Computed values

| Crystal | Space group | Case | Functional | Remark | Result |
|---|---|---|---|---|---|
| polar o-HfO2 with 12.5% of the cations replaced by Tb and 3.12% of the O sites left vacant as compensation | - | stress-free, one quasi-random Hf28Tb4O62 cell, single domain, axis 1 the long one and 3 along the polarization as counted from fluorite | LDA | not checked against measurements | piezoelectric strain constant d33 -1.9 pm/V; piezoelectric strain constant d31 3.0 pm/V; piezoelectric strain constant d32 -3.1 pm/V; piezoelectric strain constant d15 5.4 pm/V; piezoelectric strain constant d24 10.5 pm/V; effective thin-film piezoelectric constant d33,f, clamped in plane, along c -1.99 pm/V |
| MeSO3H adsorbed on bare monoclinic WO3(001) | - | coverage 0.92 per nm², intact | ωB97M-V//r²SCAN+rVV10 | not checked against measurements | E_ads (negative for stable adsorption) -1.44 eV |
| reaction Rh(cod)(Cp)* + O* → Rh(cyclo[CCHCHCHCH])(cod)* + OH* on Rh(111) precovered with 7.6 O per nm² | - | 1.57 nm² cell, cod: 1,5-cyclooctadiene | harmonic transition-state theory on r²SCAN+rVV10//rev-vdW-DF2 | the same calculation in rev-vdW-DF2 missed its lab check on clean surfaces' barriers; the layer rearranges into a higher form than its reference, and a lower one may exist; the search may have missed a lower arrangement of the layer; the slab's lower magnetic state isn't used; may be too fast, as any rise to the separated fragments isn't counted | log₁₀(k1/s⁻¹), forward step, per site with θ = 1 for each adsorbed reactant, T = 200 °C 8.1; log₁₀(k1/s⁻¹), forward step, per site with θ = 1 for each adsorbed reactant, T = 300 °C 8.9; log₁₀(k1/s⁻¹), forward step, per site with θ = 1 for each adsorbed reactant, T = 400 °C 9.5 |
| amorphous SiO2 slab bearing 4.1 OH per square nanometer of surface | - | band of the Si-O stretch of OH bonded to Si (mixed with the motion of the slab's own bonds; the lower in wavenumber of 2 such; one mode per cell) at the reacting site before the step O-H* + SiH2I2 → O-SiH2I* + HI, 1.5 nm² cell | rev-vdW-DF2 | such values missed their lab check in r2SCAN+rVV10; one small patch, and a learned potential made the glass; less sure, as it couples to atoms that were held | harmonic wavenumber 897 cm^-1 |
| clean ruthenium (0001) surface | - | reaction Ta(NMe2)5 → Ta(NMe2)4* + NMe2* (Ta(NMe2)5 = pentakis(dimethylamido)tantalum) at a full inhibitor layer of aniline (bound by aniline → C6H6N* + ½ H2; 1.9 per nm²), less one molecule per cell,, 1.57 nm² cell, gas at 10 Pa | transition-state theory on r²SCAN+rVV10 | not checked against measurements; an unconfirmed saddle; the product can fall back, so it assumes a further step that takes 1 s; with estimated vibrations | common logarithm of the net per-site reaction rate in s⁻¹ at 150 °C, competition from other reactions ignored 3.5; common logarithm of the net per-site reaction rate in s⁻¹ at 250 °C, competition from other reactions ignored -0.5; common logarithm of the net per-site reaction rate in s⁻¹ at 350 °C, competition from other reactions ignored -3.5 |
| A-lanthana | - | vanadium atom occupying a La lattice site | HSE06 | less sure for a partly filled d or f shell; r2SCAN misplaces the host's 4f levels; the host's gap may be too narrow; this method missed its lab check | E(-/2-) - E_VBM 4.75 eV; E_CBM - E(-/2-) 0.52 eV |
| amorphous In-Ga oxide (In:Ga = 1:2) | - | O atom (bonded to 2 In and 1 Ga; to 2 In and 2 Ga without the defect; 3.84 Å from the defect) at an O vacancy holding two H (charge +2; as one H on metal and a hydroxyl; the missing O was bonded to 1 In and 2 Ga; nearest metals Ga at 1.8 Å, In at 2.1 Å, Ga at 2.2 Å, In at 3.3 Å and Ga at 3.6 Å) | r²SCAN | not checked against measurements; a learned potential made the glass; the structure isn't a minimum in HSE06; without the cell's charged background, about 0.2 eV higher per unit of positive charge; with the core hole its sign may differ | ΔEB(O 1s, initial state) with respect to the pristine-film O average -0.33 eV; initial-state O 1s core-level binding energy shift relative to the same atom in the defect-free structure -0.31 eV |
| single copper adatom on Co(0001) whose surface layer is a quarter Al | - | - | r²SCAN+rVV10 | not checked against measurements; the added element's arrangement is assumed | activation energy for adatom hopping along the easiest direction 0.416 eV |
| gaseous LaCl2(NHMe)⁻ | - | doublet, anion of: dichloro(methylamido)lanthanum | ωB97X-D3(BJ) | - | ZPVE 1.465 eV |
| zinc-blende AlAs | F-43m | interstitial F | r²SCAN | - | r_min(F–Al), charge state q = +1 1.75 angstrom; r_min(F–Al), charge state q = -1 2.07 angstrom |
| isolated neutral Cr–Mo atom pair | - | lowest electronic state found, head-on collision, by centre-of-mass energy | scalar-relativistic MP2 | not checked against measurements; less sure, as one determinant describes the pair poorly | minimum interatomic separation R_min in a collision at 1000 eV 0.589 angstrom |
| amorphous oxide with a metal composition of In:Ga:Zn = 1:4:1 | - | O atom (bonded to 2 Ga and 1 Zn; 2.36 Å from the defect) at an O vacancy holding one H (charge -1; as H on metal; the missing O was bonded to 3 Ga; nearest metals Ga at 1.5 Å, Ga at 1.6 Å, Ga at 2.1 Å, Ga at 2.7 Å and Ga at 3.4 Å) | r²SCAN | not checked against measurements; a learned potential made the glass; metals trap two of the electrons, and in HSE06 such forms are almost never as stable as charge +1; without the cell's charged background, about 0.2 eV higher per unit of positive charge; with the core hole its sign may differ | ΔEB(O 1s, initial state) with respect to the pristine-film O average -0.75 eV; initial-state O 1s core-level binding energy shift relative to the same atom in the defect-free structure -0.08 eV |
| gas-phase dissociation Ga(C5Me5)Me⁻ (rearranged) → Ga(C5Me5) + CH3⁻ | - | - | ωB97M-V//ωB97X-D3(BJ) | not checked against measurements | dissociation energy at 0 K 1.77 eV |
| CuAu-type InGaAs2 | - | As-on-Ga antisite, In and Ga in alternate (001) planes (the real alloy is mostly random), charge +2, atom: Ga with 4 As at 2.46 to 2.56 Å, 4.2 Å from the defect | HSE06 ΔSCF on r²SCAN geometries | such values missed their lab check, which had only other elements; one k-point can split like atoms by about 0.3 eV | binding-energy shift of the Ga 2p photoemission peak from its position in the defect-free material 0.50 eV |
| amorphous Ga2O3 (a-Ga2O3) | - | O atom (bonded to 3 Ga; 3.07 Å from the defect) at interstitial H (charge +1; as a hydroxyl; nearest metals Ga at 2.3 Å, Ga at 2.3 Å, Ga at 2.8 Å, Ga at 2.8 Å and Ga at 3.2 Å) | r²SCAN | such values missed their lab check; a learned potential made the glass | ¹⁷O quadrupole coupling C_Q (eQV_zz/h) 5.73 MHz; asymmetry ηQ of the quadrupole coupling tensor 0.17 |
| Al-doped HfO2/SiO2 gate stack on Si(001) | - | O atom (bonded to 2 Si at 1.63 to 1.65 Å with an angle of 147°; 1.6 Å from the defect's centre; 0.1 Å into the Si from the Si/SiO2 interface at the channel's upper face) at a Si dangling bond (backed by two Si and one O) (charge 0; spin moment 1 μB; 0.6 Å into the Si from the Si/SiO2 interface at the channel's upper face) in a stack | PBEsol ΔSCF on HSE06 geometries | atoms' shifts narrowly missed their lab check; one small model of the interface; includes this model's interface dipole | initial-state part of the O 1s shift (relative to the mean line inside the amorphous SiO2 on the channel's upper face without the defect) 0.10 eV; final-state (screening) part of the O 1s shift (relative to the mean line inside the amorphous SiO2 on the channel's upper face without the defect) -1.25 eV |